{"formula": "C16 Zr2Ni", "sg": "I4/mcm", "case": "+1.5% biaxial strain in the (100) plane", "xc": "CHGNet 0.3.0 (machine-learned potential)", "energy relative to the unstrained cell [meV/atom]": 1.197, "mean in-plane stress, positive in tension [GPa]": 0.613}
{"formula": "ordered In₀.₆Ga₀.₄As", "sg": "No. 160", "case": "+1.6% biaxial strain in the (11-20) plane", "xc": "GGA-PBEsol", "energy relative to the unstrained cell [meV/atom]": 4.626, "mean in-plane stress, positive in tension [GPa]": 1.824}
{"formula": "2H-gallium(III) phosphide", "case": "-0.75% biaxial strain in the (0001) plane", "xc": "PET-OMat-S (machine-learned potential)", "energy relative to the unstrained cell [meV/atom]": 1.352, "mean in-plane stress, positive in tension [GPa]": -1.389}
{"formula": "BiSbSe3", "case": "sheet, -1% uniaxial strain along a shortest lattice vector", "xc": "PET-OMAD-S (machine-learned potential)", "energy relative to the unstrained cell [meV/atom]": 0.400, "uniaxial stress, positive in tension [N/m]": -0.468}
{"formula": "Mn3PtO", "sg": "P-4m2", "case": "+0.8% uniaxial strain along [110]", "xc": "MACE-MPA-0 (machine-learned potential)", "remark": "doubtful", "energy relative to the unstrained cell [meV/atom]": 0.179, "uniaxial stress, positive in tension [GPa]": 0.462}
{"formula": "8H-zinc(II) sulfide", "case": "+0.5% biaxial strain in the (10-10) plane", "xc": "Stillinger-Weber (force field)", "energy relative to the unstrained cell [meV/atom]": 0.282, "mean in-plane stress, positive in tension [GPa]": 0.454}
{"formula": "N₂OTi₂", "sg": "No. 36", "case": "+1.5% biaxial strain in the (010) plane", "xc": "GGA-PBEsol", "energy relative to the unstrained cell [meV/atom]": 3.448, "mean in-plane stress, positive in tension [GPa]": 2.362}
{"formula": "AlAs₅GaIn₃", "sg": "No. 8", "case": "-0.5% uniaxial strain along [010]", "xc": "GGA-PBEsol", "energy relative to the unstrained cell [meV/atom]": 0.170, "uniaxial stress, positive in tension [GPa]": -0.425}
{"formula": "L12 FePd₃", "case": "+1.2% biaxial strain in the (001) plane", "xc": "MEAM (force field)", "energy relative to the unstrained cell [meV/atom]": 1.796, "mean in-plane stress, positive in tension [GPa]": 1.640}
{"formula": "GaIn₅N₆", "sg": "No. 156", "case": "-3% biaxial strain in the (0001) plane", "xc": "GGA-PBEsol", "energy relative to the unstrained cell [meV/atom]": 23.15, "mean in-plane stress, positive in tension [GPa]": -8.485}
{"formula": "Al₂Mg₃N₄", "sg": "No. 15", "case": "-1.5% biaxial strain in the (010) plane", "xc": "PET-MAD-S 1.6 (machine-learned potential)", "energy relative to the unstrained cell [meV/atom]": 2.491, "mean in-plane stress, positive in tension [GPa]": -2.445}
{"formula": "TaNb3C4", "sg": "Cmmm", "case": "+1% biaxial strain in the (001) plane", "xc": "MACE-MPA-0 (machine-learned potential)", "energy relative to the unstrained cell [meV/atom]": 4.392, "mean in-plane stress, positive in tension [GPa]": 6.088}
{"formula": "GeO₆SiTi", "sg": "No. 3", "case": "-3% uniaxial strain along [010]", "xc": "r²SCAN", "energy relative to the unstrained cell [meV/atom]": 2.903, "uniaxial stress, positive in tension [GPa]": -1.787}
{"formula": "WZ aluminium arsenide", "case": "+1.5% uniaxial strain along [1-100]", "xc": "LDA", "energy relative to the unstrained cell [meV/atom]": 1.656, "uniaxial stress, positive in tension [GPa]": 1.630}
{"formula": "NbCd", "sg": "Pmma", "case": "+1% biaxial strain in the (001) plane, other dimensions held", "xc": "CHGNet 0.3.0 (machine-learned potential)", "energy relative to the unstrained cell [meV/atom]": 3.280, "mean in-plane stress, positive in tension [GPa]": 2.658}
{"formula": "cubic aluminium phosphide", "case": "-0.75% uniaxial strain along [001]", "xc": "LDA", "energy relative to the unstrained cell [meV/atom]": 0.316, "uniaxial stress, positive in tension [GPa]": -0.623}
{"formula": "B1 erbium monosulfide", "case": "+2.4% uniaxial strain along [001], other dimensions held", "xc": "MACE-MPA-0 (machine-learned potential)", "remark": "not the ground state", "energy relative to the unstrained cell [meV/atom]": 7.631, "uniaxial stress, positive in tension [GPa]": 4.759}
{"formula": "ordered Sn₀.₅Ge₀.₅", "sg": "No. 119", "case": "+1% uniaxial strain along [110]", "xc": "GFN1-xTB (tight binding)", "energy relative to the unstrained cell [meV/atom]": 0.764, "uniaxial stress, positive in tension [GPa]": 1.161}
{"formula": "LaPd₂Si₂", "sg": "No. 139", "case": "-0.75% biaxial strain in the (001) plane", "xc": "CHGNet 0.3.0 (machine-learned potential)", "energy relative to the unstrained cell [meV/atom]": 0.624, "mean in-plane stress, positive in tension [GPa]": -0.662}
{"formula": "ordered Hf₀.₄Ti₀.₆N", "sg": "No. 139", "case": "+3.6% uniaxial strain along [001], other dimensions held", "xc": "PET-OMat-S (machine-learned potential)", "energy relative to the unstrained cell [meV/atom]": 18.06, "uniaxial stress, positive in tension [GPa]": 13.99}
{"formula": "AsInPt₅", "sg": "No. 123", "case": "+1% biaxial strain in the (100) plane", "xc": "MACE-MPA-0 (machine-learned potential)", "energy relative to the unstrained cell [meV/atom]": 1.856, "mean in-plane stress, positive in tension [GPa]": 1.734}
{"formula": "clinoenstatite (magnesium metasilicate)", "case": "+1.12% shear strain between [010] and [001]", "xc": "PET-OMAD-S (machine-learned potential)", "energy relative to the unstrained cell [meV/atom]": 0.303, "shear stress [GPa]": 0.821}
{"formula": "Mo₃NbSe₈", "sg": "No. 25", "case": "-0.75% biaxial strain in the (001) plane", "xc": "r2SCAN+D3(BJ)", "energy relative to the unstrained cell [meV/atom]": 1.048, "mean in-plane stress, positive in tension [GPa]": -0.945}
{"formula": "InAl2N3", "sg": "P3m1", "case": "+3% uniaxial strain along [11-20], other dimensions held", "xc": "LDA", "remark": "doubtful: it includes the strain energy of another functional's geometry", "energy relative to the unstrained cell [meV/atom]": 25.63}